First-principles data

[r2SCAN+rVV10] α-cristobalite SiO2(101) with a single-silanol density of 4.9 nm⁻², band of the O-H stretch of OH bonded to Ta (3 modes per cell) at the reacting site before the step Ta-O-H* + HfCl4 → Ta-O-HfCl3* + HCl (earlier: TaCl5 binds at O-H and loses Cl as HCl, then H2O replaces the grafted group's Cl with OH, releasing HCl (four times)), slab model with a cell area of 1.6 nm² (remark: such values missed their lab check in r2SCAN+rVV10): harmonic frequency ω of the band's lowest-frequency mode = 3796 1/cm, highest harmonic normal-mode frequency within the band = 3836 1/cm, vibrational wavenumber (harmonic, probing field normal to the surface) = 3824 1/cm, harmonic vibrational wavenumber for polarisation in the surface plane = 3819 1/cm
[r2SCAN+rVV10] clean silicon (100) surface with p(2×2) dimer buckling, band of the antisymmetric C-H stretch of CH3 bonded to N (the higher in wavenumber of 2 such; 9 modes per cell) at the reacting site after the step HfCp(NMe2)3 → Hf(C5H5)(NMe2)2* + NMe2*, slab model with a cell area of 1.2 nm² (remark: the product may have lower forms): harmonic frequency ω of the band's lowest-frequency mode = 3011 1/cm, highest harmonic normal-mode frequency within the band = 3110 1/cm, vibrational wavenumber (harmonic, probing field normal to the surface) = 3041 1/cm, harmonic vibrational wavenumber for polarisation in the surface plane = 3054 1/cm